Crystal  Space group  Theory  Remark  ΔE_f [eV/atom]
Al2B2N3P  P-6m2  r²SCAN+rVV10  -  0.94
ReSnS2Te2  P-6m2  PBE+D3(BJ)  -  -0.13
K2TaNbO6  R3m  MACE-MPA-0 (machine-learned potential)  -  -2.71
NbAlCs4Br12  R-3m  optB88-vdW  -  -1.76
VCo3PO8  C2/m  PBE+U  -  -2.01
InPS2  P-6m2  GGA-PBE  doubtful: it includes the strain energy of another functional's geometry  0.20
NiPtTi2Si2  Pmn21  rev-vdW-DF2  doubtful: it includes the strain energy of another functional's geometry  -0.92
GeSi3O8  P3m1  GGA-PBEsol  -  -2.50
ZnSnO2  P21/m  MACE-MPA-0 (machine-learned potential)  doubtful: it includes the strain energy of another functional's geometry  -1.32
Zn4S2SeTe  P3m1  GGA-PBE  -  -0.65
TiHfS2Se2  P3m1  optB88-vdW  doubtful: it includes the strain energy of another functional's geometry  -1.47
Ti3CaSr2O9  Cmmm  LDA  -  -3.57